Task: estimate the r2SCAN+rVV10 result for a free-standing (100) film of 3 cation layers cut from polar orthorhombic (Pca21) Hf0.5Zr0.5O2 (polar axis c, Hf and Zr in alternate planes, bare) (remark: the same calculation in HSE06 missed its lab check; it may have no barrier to the lower form; only metastable; the k-mesh can miss a band edge).
Answer: ionisation energy (from the bulk band edge, polarization's positive face) 7.68 eV and ionisation energy (from the bulk band edge, polarization's negative face) 7.81 eV

Q: What does r2SCAN+rVV10 give for a free-standing (210) film of 8 cation layers cut from antipolar orthorhombic (Pbca) HfO2 (indexed on a 10.0 × 5.2 × 5.0 Å cell, with 3 H2O taken up on each face per 73 Å² cell) (remark: the same calculation in HSE06 missed its lab check; sensitive to the arrangement of H; the k-mesh can miss a band edge)?
A: The ionisation energy (from the bulk band edge, mean of both faces) is 6.75 eV.